First-principles data

r²SCAN gives an O vacancy holding two H (charge +2) in low-density amorphous InGaZnO4 (5.24 g/cm³) (remark: not checked against measurements; a learned potential made the glass; without the cell's charged background, about 0.2 eV higher per unit of positive charge; with the core hole its sign may differ; some sites include a lasting rearrangement of the glass) an initial-state O 1s core-electron binding energy shift (ΔCEBE) from the same atoms in the defect-free host, averaged over non-hydroxyl O within 4 Å of the defect, mean of 8 sites sampled of 0.17 eV, an initial-state O 1s BE shift (avg. over non-OH O within 4 Å of the defect vs. same atoms without it, min. of 8 sites) of 0.05 eV and an initial-state O 1s core-level shift (CLS) in binding energy, averaged over non-OH O within a 4 Å radius of the defect versus the same atoms in the pristine host, highest among 8 defect sites of 0.35 eV.